At the rev-vdW-DF2 level, an ordered monolayer of the phosphonic acid C12H24F3O3P (R-PO(OH)2 → RPO3H* + ½ H2, R = 12,12,12-trifluorododecyl) on bare W(110) (4.72 molecules per nm², 1 per cell) (remark: this kind of calculation missed its lab check; such tilts were far too large) shows a tilt of the tails from the surface normal of 33 degrees.
At the rev-vdW-DF2 level, an ordered monolayer of the phosphonic acid C11H25O4P (R-PO(OH)2 → RPO3H* + H*, R = 11-hydroxyundecyl, H* on a surface anion) on clean (001) surface of monoclinic HfO2 (coverage 3.79 molecules nm⁻², 1 per surface cell) (remark: this kind of calculation missed its lab check; such tilts were far too large; includes a rearrangement of the surface) shows a tilt of the tails from the surface normal of 49 degrees.
At the rev-vdW-DF2 level, an ordered monolayer of the phosphonic acid C11H26NO3P (R-PO(OH)2 → RPO3H* + ½ H2, R = 11-aminoundecyl) on clean ruthenium (0001) surface (coverage 3.97 molecules nm⁻², 1 per surface cell) (remark: this kind of calculation missed its lab check; such tilts were far too large) shows a tilt of the tails from the surface normal of 46 degrees.
At the rev-vdW-DF2 level, an ordered monolayer of the thiol C11H24S (R-SH → RS* + ½ H2, R = undecyl) on clean molybdenum (110) surface (coverage 3.58 molecules nm⁻², 1 per surface cell) (remark: this kind of calculation missed its lab check; such tilts were far too large) shows a tilt of the tails from the surface normal of 50 degrees.
At the rev-vdW-DF2 level, an ordered monolayer of the carboxylic acid C19H38O2 (R-COOH → RCOO* + ½ H2, R = octadecyl) on clean copper (111) surface (coverage 3.64 molecules nm⁻², 1 per surface cell) (remark: this kind of calculation missed its lab check; such tilts were far too large) shows a tilt of the tails from the surface normal of 52 degrees.
According to rev-vdW-DF2, an ordered monolayer of the sulfonic acid C12H26O3S (R-SO3H → RSO3* + H*, R = dodecyl, H* on a surface anion) on bare Cu2O(111) (3.23 molecules per nm², 1 per cell) (remark: this kind of calculation missed its lab check; such tilts were far too large; a non-stoichiometric surface may be more stable; includes a rearrangement of the surface) has a tilt of the tails from the surface normal of 52 degrees.
At the rev-vdW-DF2 level, an ordered monolayer of the phosphonic acid C11H25O4P (R-PO(OH)2 → RPO3H* + ½ H2, R = 11-hydroxyundecyl) on clean cobalt (0001) surface (coverage 3.17 molecules nm⁻², 1 per surface cell) (remark: this kind of calculation missed its lab check; such tilts were far too large) shows a tilt of the tails from the surface normal of 57 degrees.
According to rev-vdW-DF2, an ordered monolayer of the silanetriol C6H7F9O3Si (O-H* + R-Si(OH)3 → O-Si(OH)2R* + H2O, R = 1H,1H,2H,2H-perfluorohexyl) on α-quartz SiO2(0001) with 9.7 geminal silanols per nm² (2.44 molecules per nm², 1 per cell) (remark: this kind of calculation missed its lab check; such tilts were far too large; the silanes aren't cross-linked) has a tilt of the tails from the surface normal of 59 degrees.